Computed values

Ru (P63/mmc), ordered alloy with Cu on 1 of 16 Ru sites, neutral Ru15Cu cell of symmetry P-6m2, in tension along [0001], other stresses relaxed by DFT (r2SCAN) (remark: run without spin, though a magnetic state lies lower at the highest stress) -> transverse strain perpendicular to the loading direction and to [2-1-10] at 1% tensile strain -0.2 %, transverse strain perpendicular to the loading direction and to [2-1-10] at 2.5% tensile strain -0.6 %, transverse strain perpendicular to the loading direction and to [2-1-10] at 5% tensile strain -1.1 %, transverse strain perpendicular to the loading direction and to [2-1-10] at 7.5% tensile strain -1.5 %, transverse strain perpendicular to the loading direction and to [2-1-10] at 8.8% tensile strain -1.7 %, transverse strain perpendicular to the loading direction and to [2-1-10] at 10% tensile strain -2.0 %